Simulation summary

Bi6 S5 Se2 Te4 Zn2 in P3̄m1, no. 164 was studied in r2SCAN+rVV10, where its ρ equals 6.83 g/cc and its formation energy ΔE_cp relative to the most competing phases equals 61 meV atom⁻¹.

silver aluminum telluride in I4̄2d, no. 122 was studied in r2SCAN+rVV10, where its ρ equals 5.35 g/cc, its formation energy ΔE_cp relative to the most competing phases equals -32 meV atom⁻¹ and its energy of cohesion equals 3.38 eV atom⁻¹.

ZrTl in Cmcm was studied in r2SCAN, where its ρ equals 10.49 g/cc, its energy of cohesion equals 3.93 eV atom⁻¹ and its density of states at the Fermi level equals 0.787 per eV per atom.

Within LDA, Ca1 Cl2 K1 Na1 Sb2 Se1 Y2 Zr1 in P4/nmm, no. 129 is found to have a ρ of 4.54 g/cc, a formation energy ΔE_cp relative to the most competing phases of 62 meV atom⁻¹ and a density of states at the Fermi level of 0.38 per eV per atom.

S1 Ta3 in P4/nmm, no. 129 was studied in r2SCAN+D4, where its ρ equals 13.71 g/cc, its formation energy ΔE_cp relative to the most competing phases equals 34 meV atom⁻¹ and its density of states at the Fermi level equals 0.57 per eV per atom.

Within r2SCAN, F1 Na3 Se1 in P4/mbm, no. 127 is found to have a ρ of 3.12 g/cc, a formation energy ΔE_cp relative to the most competing phases of 16 meV atom⁻¹ and an energy of cohesion of 3.26 eV atom⁻¹.

K2 P1 Pt8 in Amm2, no. 38 was studied in PBEsol, where its ρ equals 13.92 g/cc and its density of states at the Fermi level equals 0.60 per eV per atom.

Ag5 Pd4 in I4/mmm, no. 139 was studied in r2SCAN, where its ρ equals 11.04 g/cc, its formation energy ΔE_cp relative to the most competing phases equals 5 meV atom⁻¹, its energy of cohesion equals 3.49 eV atom⁻¹ and its density of states at the Fermi level equals 0.29 per eV per atom.

Within r2SCAN, YMgPd2 in Fm-3m is found to have a ρ of 7.14 g/cc, a formation energy ΔE_cp relative to the most competing phases of 28 meV atom⁻¹, an energy of cohesion of 4.30 eV atom⁻¹ and a density of states at the Fermi level of 0.48 per eV per atom.

O11 P4 Ru1 in P1̄, no. 2 was studied in r2SCAN+rVV10, where its ρ equals 3.28 g/cc and its energy of cohesion equals 5.23 eV atom⁻¹.

Co3 Ge1 in Fm3̄m, no. 225 was studied in r2SCAN, where its ρ equals 9.18 g/cc, its formation energy ΔE_cp relative to the most competing phases equals 34 meV atom⁻¹, its energy of cohesion equals 4.53 eV atom⁻¹ and its density of states at the Fermi level equals 0.74 per eV per atom.

Within r2SCAN, Ag5 Al6 O12 in P6̄2m, no. 189 is found to have a ρ of 5.75 g/cc, a formation energy ΔE_cp relative to the most competing phases of 46 meV atom⁻¹, an energy of cohesion of 5.26 eV atom⁻¹ and a density of states at the Fermi level of 0.25 per eV per atom.

Cu1 N3 Zr2 in R3̄m, no. 166 was studied in r2SCAN, where its ρ equals 6.03 g/cc, its formation energy ΔE_cp relative to the most competing phases equals 36 meV atom⁻¹ and its energy of cohesion equals 6.31 eV atom⁻¹.

Bi2 Cs2 Cu1 In1 in Ibam, no. 72 was studied in r2SCAN+rVV10, where its ρ equals 6.66 g/cc, its formation energy ΔE_cp relative to the most competing phases equals 140 meV atom⁻¹, its energy of cohesion equals 2.52 eV atom⁻¹ and its density of states at the Fermi level equals 0.20 per eV per atom.

Co1 La2 Ru1 in Amm2, no. 38 was studied in r2SCAN, where its ρ equals 7.33 g/cc, its formation energy ΔE_cp relative to the most competing phases equals 178 meV atom⁻¹, its energy of cohesion equals 4.78 eV atom⁻¹ and its density of states at the Fermi level equals 0.74 per eV per atom.

Ag15 Au1 Hg3 In5 in C2/m, no. 12 was studied in r2SCAN, where its ρ equals 10.94 g/cc, its energy of cohesion equals 2.52 eV atom⁻¹ and its density of states at the Fermi level equals 0.293 per eV per atom.